1. C2GeSi (space group P-4m2), under an applied pressure of 8 GPa: DD-r2SCANH calculated E_gap 2.56 eV